[r²SCAN+rVV10 shifted to the HSE06 gap] Cs2BaPbSb2 in Pmc21: calculated optical absorption onset relative to Eg = 0.20 eV, direct absorption onset at α = 10 μm⁻¹ = 1.84 eV, absorption coefficient at 589 nm from direct transitions = 21 per μm, ideal PCE at 0.5 μm absorber thickness (direct transitions only) = 18.4 %
[r²SCAN+rVV10 shifted to the HSE06 gap] orthorhombic Na4SnTe4 in P2_12_12_1, #19: calculated optical absorption onset relative to Eg = 0.35 eV, direct absorption onset at α = 10 μm⁻¹ = 2.41 eV, absorption coefficient at 589 nm from direct transitions = 1.2 per μm, ideal PCE at 0.5 μm absorber thickness (direct transitions only) = 18.7 %
[r²SCAN+rVV10 shifted to the HSE06 gap] triclinic CsPuHCl6 in P1, #1: calculated optical absorption onset relative to Eg = 0.06 eV, direct absorption onset at α = 10 μm⁻¹ = 3.99 eV, absorption coefficient at 589 nm from direct transitions = 0.00 per μm, ideal PCE at 0.5 μm absorber thickness (direct transitions only) = 5.2 %
[r²SCAN+rVV10 shifted to the HSE06 gap] monoclinic Rb2NpO2Br4 in C2/m, #12: calculated optical absorption onset relative to Eg = 0.35 eV, direct absorption onset at α = 10 μm⁻¹ = 3.68 eV, absorption coefficient at 589 nm from direct transitions = 0.00 per μm, ideal PCE at 0.5 μm absorber thickness (direct transitions only) = 3.2 %